| Compound | Symmetry | Case | Theory | Remark | Result |
|---|---|---|---|---|---|
| β-Ga2O3 | C2/m | Li on Ga's site next to N on O's site, charge +2, spin 1/2, on the Ga site with 4 O at a mean 1.84 Å and the O site with 3 Ga at a mean 1.87 Å, about C1 symmetry | PBEsol on HSE06 geometries | - | total spin population on the Ga atoms 0.04 electrons; total spin population on the Li atoms 0.02 electrons; total spin population on the N atoms 0.50 electrons; total spin population on the O atoms 0.44 electrons |
| wurtzite GaN | P63mc | Li on Ga's site next to Mn on Ga's site, charge -2, spin 2, about Cs symmetry | PBEsol on HSE06 geometries | - | total spin population on the Ga atoms 0.16 electrons; total spin population on the Li atoms 0.00 electrons; total spin population on the Mn atoms 3.57 electrons; total spin population on the N atoms 0.27 electrons |
| zinc-blende GaP | F-43m | O on P's site next to Te on P's site, charge +1, spin 1/2, about C1 symmetry | DD-PBE0 on HSE06 geometries | this charge is never the stable one | total spin population on the Ga atoms 0.59 electrons; total spin population on the O atoms 0.10 electrons; total spin population on the P atoms 0.31 electrons; total spin population on the Te atoms 0.01 electrons |
| InGaZnO$_4$ | P2/m | osmium at the gallium position, row-ordered Ga/Zn, charge state 0, S = 3/2, approximate Cs symmetry | r2SCAN on HSE06 geometries | - | total spin population on the Ga atoms 0.04 electrons; total spin population on the In atoms 0.01 electrons; total spin population on the O atoms 0.74 electrons; total spin population on the Os atoms 2.12 electrons; total spin population on the Zn atoms 0.09 electrons |